r²SCAN+rVV10 predicts that Cd2HgCaSe4 (space group I-42m, No. 121) has a largest principal value of the r2SCAN BTE lattice thermal conductivity tensor at 300 K of 0.66 W/mK.
DFT (r2SCAN) predicts that Mo3N2 (space group C2/m, No. 12) (temperature: 300) (remark: without scattering by electrons; metallic, and in good metals electrons carry most of the heat; the lattice part leaves out scattering by electrons, so may be too high) has a largest principal value of the r2SCAN BTE lattice thermal conductivity tensor at 300 K of 19.57 W/mK, a mean κ_lat at 300 K with no phonon–isotope scattering (r2SCAN phonon BTE) of 20.43 W/mK, an aa component of the lattice thermal conductivity tensor at 300 K (BTE with r2SCAN force constants) of 19.56 W/mK, a lattice thermal conductivity along the b axis at 300 K (BTE, r2SCAN) of 17.48 W/mK and a lattice thermal conductivity κL in the c direction at 300 K from the phonon BTE with the r2SCAN functional of 18.67 W/mK.
DFT (r2SCAN) gives chalcopyrite lithium gallium ditelluride a largest principal value of the r2SCAN BTE lattice thermal conductivity tensor at 300 K of 8.11 W/mK.
DFT (r2SCAN) gives CdSiN2 (space group Pna21) a largest principal value of the r2SCAN BTE lattice thermal conductivity tensor at 300 K of 28.68 W/mK.
DFT (r2SCAN) gives ordered MgSe0.5S0.5 (space group P-4m2, No. 115) a largest principal value of the r2SCAN BTE lattice thermal conductivity tensor at 300 K of 22.08 W/mK and a κL(isotopically pure)/κL(natural) − 1 (r2SCAN, 300 K) of 7.1 %.
DFT (r2SCAN) predicts that trisodium antimonate (space group P2/c, No. 13) has a largest principal value of the r2SCAN BTE lattice thermal conductivity tensor at 300 K of 4.08 W/mK.
DFT (r2SCAN) gives Rh2CdS4 (space group Fd-3m, No. 227) a largest principal value of the r2SCAN BTE lattice thermal conductivity tensor at 300 K of 17.61 W/mK.
DFT (r2SCAN) gives Hf7Ca2O16 (space group R-3, No. 148) a largest principal value of the r2SCAN BTE lattice thermal conductivity tensor at 300 K of 4.75 W/mK.
DFT (r2SCAN) gives Nb2CaO4 (space group Pbcm, No. 57) a largest principal value of the r2SCAN BTE lattice thermal conductivity tensor at 300 K of 34.40 W/mK.
r²SCAN+rVV10 gives CuAu-ordered Ga0.5Al0.5As a largest principal value of the r2SCAN BTE lattice thermal conductivity tensor at 300 K of 45.30 W/mK.
r²SCAN+rVV10 predicts that IrBiS (space group P213, No. 198) has a largest principal value of the r2SCAN BTE lattice thermal conductivity tensor at 300 K of 18.72 W/mK.
r²SCAN+rVV10 gives CuBiTe2 (space group P3m1, No. 156) (temperature: 300) a largest principal value of the r2SCAN BTE lattice thermal conductivity tensor at 300 K of 1.58 W/mK, a mean κ_lat at 300 K with no phonon–isotope scattering (r2SCAN phonon BTE) of 1.43 W/mK, a 4ph scattering rate Γ_4ph normalised by the total rate for heat-carrying modes at 300 K (BTE with r2SCAN force constants) of 14.1 %, a MFP below which phonons contribute 50% of κ_lat at 300 K (r²SCAN, BTE) of 37.6 nm, an aa component of the lattice thermal conductivity tensor at 300 K (BTE with r2SCAN force constants) of 1.58 W/mK and a lattice thermal conductivity along the b axis at 300 K (BTE, r2SCAN) of 1.58 W/mK.
DFT (r2SCAN) predicts that Ac2GeO5 (space group Pnma, No. 62) has a largest principal value of the r2SCAN BTE lattice thermal conductivity tensor at 300 K of 1.74 W/mK.
DFT (r2SCAN) predicts that TmScB2O6 (space group R-3, No. 148) has a largest principal value of the r2SCAN BTE lattice thermal conductivity tensor at 300 K of 9.25 W/mK.
DFT (r2SCAN) gives BeZnO2 (space group I-42d, No. 122) a largest principal value of the r2SCAN BTE lattice thermal conductivity tensor at 300 K of 28.20 W/mK.
r²SCAN+rVV10 gives sulvanite-type NbCu3Te4 a largest principal value of the r2SCAN BTE lattice thermal conductivity tensor at 300 K of 5.68 W/mK.
DFT (r2SCAN) predicts that TiCu2Se3 (space group C2/m, No. 12) has a largest principal value of the r2SCAN BTE lattice thermal conductivity tensor at 300 K of 2.87 W/mK.
DFT (r2SCAN) predicts that InCd2CuS4 (space group I-42m, No. 121) has a largest principal value of the r2SCAN BTE lattice thermal conductivity tensor at 300 K of 7.87 W/mK.
DFT (r2SCAN) predicts that UNa5O5 (space group C2/m, No. 12) (temperature: 300) (remark: without scattering by spins) has a largest principal value of the r2SCAN BTE lattice thermal conductivity tensor at 300 K of 3.33 W/mK, a mean κ_lat at 300 K with no phonon–isotope scattering (r2SCAN phonon BTE) of 2.81 W/mK, an aa component of the lattice thermal conductivity tensor at 300 K (BTE with r2SCAN force constants) of 3.16 W/mK, a lattice thermal conductivity along the b axis at 300 K (BTE, r2SCAN) of 2.65 W/mK and a lattice thermal conductivity κL in the c direction at 300 K from the phonon BTE with the r2SCAN functional of 2.46 W/mK.
DFT (r2SCAN) predicts that Ca(N3)2 (space group Fddd) has a largest principal value of the r2SCAN BTE lattice thermal conductivity tensor at 300 K of 2.82 W/mK and a fraction of bulk lattice thermal conductivity retained at a grain size of 50 nm at 300 K (r2SCAN) of 83.9 %.
DFT (r2SCAN) predicts that germanium disulphide (space group Fd-3m, No. 227) has a largest principal value of the r2SCAN BTE lattice thermal conductivity tensor at 300 K of 5.08 W/mK.
DFT (r2SCAN) gives ZrBiO4 (space group P-1, No. 2) a largest principal value of the r2SCAN BTE lattice thermal conductivity tensor at 300 K of 2.51 W/mK.
DFT (r2SCAN) predicts that ZnTbSbO (space group P4/nmm, No. 129) has a largest principal value of the r2SCAN BTE lattice thermal conductivity tensor at 300 K of 3.26 W/mK and a κL(isotopically pure)/κL(natural) − 1 (r2SCAN, 300 K) of 0.4 %.
DFT (r2SCAN) gives GaZnAgTe3 (space group C2221, No. 20) (temperature: 300) a largest principal value of the r2SCAN BTE lattice thermal conductivity tensor at 300 K of 3.09 W/mK, a mean κ_lat at 300 K with no phonon–isotope scattering (r2SCAN phonon BTE) of 2.85 W/mK, a 4ph scattering rate Γ_4ph normalised by the total rate for heat-carrying modes at 300 K (BTE with r2SCAN force constants) of 20.2 %, a MFP below which phonons contribute 50% of κ_lat at 300 K (r²SCAN, BTE) of 120.0 nm, an aa component of the lattice thermal conductivity tensor at 300 K (BTE with r2SCAN force constants) of 2.42 W/mK and a lattice thermal conductivity along the b axis at 300 K (BTE, r2SCAN) of 2.98 W/mK.
DFT (r2SCAN) predicts that BeSnAsP (space group Cc) has a largest principal value of the r2SCAN BTE lattice thermal conductivity tensor at 300 K of 29.30 W/mK.
DFT (r2SCAN) predicts that antiperovskite Li3OBr (space group Pm-3m) has a largest principal value of the r2SCAN BTE lattice thermal conductivity tensor at 300 K of 5.11 W/mK.
r²SCAN+rVV10 predicts that GaZn2AgTe4 (space group Cm, No. 8) has a largest principal value of the r2SCAN BTE lattice thermal conductivity tensor at 300 K of 3.02 W/mK.
DFT (r2SCAN) gives lithium calcium germanate (space group I-42m, No. 121) a largest principal value of the r2SCAN BTE lattice thermal conductivity tensor at 300 K of 8.77 W/mK.
DFT (r2SCAN) gives LaSiTe3 (space group P21/c, No. 14) a largest principal value of the r2SCAN BTE lattice thermal conductivity tensor at 300 K of 0.99 W/mK and a κL(isotopically pure)/κL(natural) − 1 (r2SCAN, 300 K) of 0.96 %.
DFT (r2SCAN) gives lithium aluminum disulfide (space group Pna21, No. 33) a largest principal value of the r2SCAN BTE lattice thermal conductivity tensor at 300 K of 18.48 W/mK.
r²SCAN+rVV10 gives Bi4Mg5Ba (space group P-3m1, No. 164) a largest principal value of the r2SCAN BTE lattice thermal conductivity tensor at 300 K of 1.23 W/mK.
r²SCAN+rVV10 gives BiAl2Sb (space group I-42d, No. 122) (temperature: 300, grain: 50) a largest principal value of the r2SCAN BTE lattice thermal conductivity tensor at 300 K of 18.97 W/mK, a mean κ_lat at 300 K with no phonon–isotope scattering (r2SCAN phonon BTE) of 18.40 W/mK, a 4ph scattering rate Γ_4ph normalised by the total rate for heat-carrying modes at 300 K (BTE with r2SCAN force constants) of 14.9 %, a MFP below which phonons contribute 50% of κ_lat at 300 K (r²SCAN, BTE) of 318.4 nm, an aa component of the lattice thermal conductivity tensor at 300 K (BTE with r2SCAN force constants) of 18.97 W/mK and a lattice thermal conductivity along the b axis at 300 K (BTE, r2SCAN) of 18.97 W/mK.